DFT results

Ba3O4Zn [Cmmm] by GW (G₀W₀@r²SCAN) -> calculated band-gap energy 2.72 eV
K3NaSe4Zn2 [Cm] by r2SCAN meta-GGA -> static dielectric constant 9.8
P2Ru3Ti2 [R3m] by HSE06 hybrid DFT -> lowest optical phonon frequency at Γ (imaginary shown as negative) 156.6 cm⁻¹
Pb2S3Se3Ti [P3m1], on the lattice of TiSn2S3Se3 by SCAN -> DOS within ~0.2 eV of EF 0.199 states/eV per atom
Br2NbTe2 [P-1], on the lattice of NbSe2Br2 by r²SCAN+D3(BJ) -> ⟨dNN⟩ 2.693 Å, average distance from the Te site to its first coordination shell 2.637 Å
BeS3Te2Zn4 [R3m], -2% biaxial strain in the (10-10) plane by HSE06 hybrid DFT -> cell length c 47.97 Å, crystal density 4.726 g/cm³, ⟨dNN⟩ 2.359 Å, shortest Zn–X distance (X in the first shell) 2.301 Å, longest center-to-vertex distance in the Zn coordination polyhedron 2.577 Å, ε⊥ (normal to the (10-10) plane) 2.140 %
LaLuS2 [P4/mmm] by GGA-PBEsol (remark: without LO-TO splitting) -> highest Γ-point phonon frequency 326 cm⁻¹
InO4Rh [P21/c] by PBEsol+SOC -> calculated band-gap energy 0.00 eV